| Compound | Space group | Case | Functional | Remark | Result |
|---|---|---|---|---|---|
| YbRh2 | Fd-3m | neutral Yb vacancy, 24-atom cell | DFT-PBEsol | doubtful | mean density of states in a window of roughly ±0.4 eV centred on EF 4.046 states/eV per atom; total spin moment ms of the cell 3.54 μB |
| Mn6CN2 | P-31m | substitutional Cl impurity at the N site (ClN), 1 out of 6 | DFT-HSE06 | - | mean density of states in a window of roughly ±0.4 eV centred on EF 0.358 states/eV per atom; spin polarization near EF -29.48 %; total spin moment ms of the cell 60.54 μB; maximum local spin moment 3.355 μB |
| Ag6Zn6Sn | C2/m | - | optB88-vdW | - | mean density of states in a window of roughly ±0.4 eV centred on EF 0.273 states/eV per atom |
| Sr2PtZn7 | P-4m2 | - | WC | - | mean density of states in a window of roughly ±0.4 eV centred on EF 0.468 states/eV per atom |
| Mg4Bi3 | I-43d | neutral Bi vacancy, 28-atom cell | DFT-HSE06 | - | mean density of states in a window of roughly ±0.4 eV centred on EF 0.261 states/eV per atom |
| YNi4GaAl2 | R-3m | neutral antisite Al on the Y sublattice (AlY), 32-atom host supercell | N12 | doubtful: the average over energy may be far from the value at the Fermi level itself, and can even change the other way | mean density of states in a window of roughly ±0.4 eV centred on EF 0.506 states/eV per atom |
| Ti6VSb2 | P-62m | substitutional Pb impurity at the Sb site (Pb_Sb), 1 out of 6 | DFT-r2SCAN | - | mean density of states in a window of roughly ±0.4 eV centred on EF 0.965 states/eV per atom |
| Hf3Zr3Ti2N8 | Cm | - | HSEsol | - | mean density of states in a window of roughly ±0.4 eV centred on EF 0.301 states/eV per atom |